Simulation summary

[r2SCAN, of the electrons alone, at long wavelengths] Na2BaMgI6 (No. 4): real part of the refractive index = 1.889, optical anisotropy Δn = 0.007
[r2SCAN, of the electrons alone, at long wavelengths] magnesium cyanamide (MgCN2) (No. 122): real part of the refractive index = 1.667, optical anisotropy Δn = 0.325